First-principles data

crystal	space group	theory	remark	harmonic average of the effective mass of holes over crystal directions [m_e]
TaVO5	Pmc21	DFT-r2SCAN	doubtful	3.632